CsCdAlP2 (C2/m) by PET-MAD-S 1.6 (machine-learned potential) => K0 31 GPa
Sb₄Se₂S₃ (C2/c, #15) by HSE06+D3(BJ) => calculated bandgap energy 1.0 eV
fluorite CaF₂, uniaxially strained by -0.5% along [111] by TASK => calculated bandgap energy 10.5 eV [lab value: unstrained CaF2 (Fm-3m): band gap = 12.5 eV]
intermetallic RhNi₇ (Fm-3m, #225) by PET-OMat-S (machine-learned potential) => average volume per atom 11 Å^3/atom
intermetallic MgZrRuRh (P-43m, #215) by PBEsol => K0 157 GPa
ordered Cd₀.₆Zn₀.₄Te (Cm, #8) by r2SCAN => average electron effective mass 0.10 m₀
antiperovskite FeCo₃N, uniaxial [110] strain of +2.4%, laterally clamped by HSE06 => calculated bandgap energy 0.0 eV
RbKNaP (P63mc) by PBEsol => hole effective mass (harmonic mean over directions) 1.000 m₀, Hill-averaged shear modulus GH 10.18 GPa, polycrystalline Young's modulus (Hill) 25.46 GPa, c11 35.08 GPa, c12 12.29 GPa
MoP₂ (molybdenum phosphide) (Cmc2₁, #36), under an applied pressure of 12 GPa by r2SCAN => average volume per atom 14 Å^3/atom
intermetallic TiTaCo₂Al₄ (Pmm2, #25) by revTPSS (remark: doubtful: it includes the strain energy of another functional's geometry) => formation energy from the elements -0.3 eV per atom
beta-PbO (Pbcm), at 1 GPa by HSEsol => calculated bandgap energy 2.9 eV [lab value: PbO (massicot (β), Pbcm) at ambient pressure: band gap = 2.8 eV (approximate value)]
MoS2 (P-6m2) by DD-RSH-CAM => calculated bandgap energy 1.7 eV
Li₃CuCl₄ (lithium copper chloride) (R3m, #160) by WC (remark: without LO-TO splitting) => maximum zone-center phonon frequency (no LO-TO splitting) 438 cm-1
MgHf₂B₆ (magnesium hafnium boride) (P6/mmm, #191) by HSE03 => calculated bandgap energy 0.0 eV
Cs₄Tl₄Te₄SeS (P-1, #2), (001) plane strained biaxially by -0.75% by LDA => calculated bandgap energy 0.0 eV
La2PdPtAu2Al4 (Amm2) by HSE03+SOC (remark: doubtful) => electronic density of states near the Fermi level (within about 0.2 eV) 0.496 states/eV per atom